Calculated properties

crystal  space group  method  remark  result
monoclinic Zn6Hg2SeSTe6  Cm  Stillinger-Weber (force field)  -  GH 20.78 GPa; Hill-averaged Young's modulus 55.30 GPa; Poisson's ratio (Hill) 0.331; longitudinal wave speed cL in a polycrystal 3.634 km/s; transverse sound velocity vt of the polycrystalline aggregate 1.829 km/s; Debye characteristic temperature from elastic data 201.3 K
triclinic Mo2Ag2O7  -  HSE06  doubtful: the cell may not be fully relaxed  GH 10.81 GPa; Hill-averaged Young's modulus 29.01 GPa
monoclinic CdK2Cl4  C2/m  PBEsol  -  GH 9.21 GPa; Hill-averaged Young's modulus 23.47 GPa; Poisson's ratio (Hill) 0.274; longitudinal wave speed cL in a polycrystal 3.161 km/s; transverse sound velocity vt of the polycrystalline aggregate 1.765 km/s
IrSi2  C2/m  MACE-MPA-0 (machine-learned potential)  -  GH 76.44 GPa; Hill-averaged Young's modulus 199.7 GPa; Poisson's ratio (Hill) 0.306; longitudinal wave speed cL in a polycrystal 5.415 km/s; transverse sound velocity vt of the polycrystalline aggregate 2.862 km/s; Debye characteristic temperature from elastic data 388.5 K